Calculated properties

1. SiO2 (space group P21/c, No. 14), ε_biax = +1.5% in the (100) plane: HSE06+BSE electron–hole binding energy of the lowest direct excitonic state 1.282 eV, index of refraction n at a wavelength of 589 nm accounting for electron-hole attraction 1.532 [expt.: unstrained SiO2 (quartz, P3121): refractive index = 1.54 (natural); unstrained SiO2 (α-quartz, P3121): exciton binding energy = 0.6 eV (single crystal, approximate, absorption edge minus first exciton peak)]
2. TiSiC2 (space group P63mc, No. 186): PET-OMAD-S+D3(BJ) (machine-learned potential) isotropic shear modulus μ (Hill approximation) 75.46 GPa, Young's modulus (Voigt–Reuss–Hill average) 199.6 GPa, second-order elastic constant C11 326.7 GPa, second-order elastic constant C12 110.7 GPa, second-order elastic constant C13 129.2 GPa, second-order elastic constant C33 294.0 GPa
3. Al4BAs3Sb2 (space group R3m): MS-PBEl (remark: doubtful: it includes the strain energy of another functional's geometry) formation energy from the elements -0.09 eV atom⁻¹
4. In3BP4 (space group P-4m2): MACE-MPA-0 (machine-learned potential) bulk modulus B0 76 GPa